{"compound": "interstitial boron impurity at the [1-10]-axis (112) symmetric tilt boundary in θ-CuAl2", "system": "1.21 solutes per nm² of boundary", "method": "r²SCAN", "remark": "may include another fault beside the boundary; a lower structure may exist; the solute's site lies off the boundary plane", "shortest B-Al distance [Å]": 2.08, "shortest B-Cu distance [Å]": 2.24, "expansion normal to the boundary, relative to the clean one [Å]": 0.12}
{"compound": "L1_2-Al3Sc Σ5(310)[001] STGB with interstitial B", "system": "0.95 solutes per nm² of boundary", "method": "r²SCAN", "shortest B-Al distance [Å]": 2.10, "shortest B-Sc distance [Å]": 2.27, "expansion normal to the boundary, relative to the clean one [Å]": 0.02}
{"compound": "TiAl3", "space_group": "I4/mmm", "system": "B_i migration, B adjacent to 4 Al and 2 Ti at the highest saddle for diffusion parallel to the (001) plane", "method": "r²SCAN", "shortest B-Al distance [Å]": 1.95, "shortest B-Ti distance [Å]": 2.17, "distance of B from the nearest ideal Al site [Å]": 1.42, "length of B's hop [Å]": 2.41}
{"compound": "Al", "space_group": "Fm-3m", "system": "B–vacancy complex, nearest neighbors of B: 5 Al", "method": "r²SCAN", "shortest B-Al distance [Å]": 2.10, "distance of B from the nearest ideal Al site (a vacated one) [Å]": 1.80}